Q: What does r2SCAN+rVV10 give for MoOCl4 adsorbed on a full inhibitor layer of butylphosphonic acid (bound by BuPO3H2 + OH* → PC4H10O3* + H2O; 3.4 per nm²) on a-SiO2 (4.1 OH/nm²) (1.45 nm² cell) (remark: not checked against measurements; one patch of a glass that a learned potential made; the slab has a lower form)?
A: The molecular adsorption energy (negative if bound) is -0.88 eV.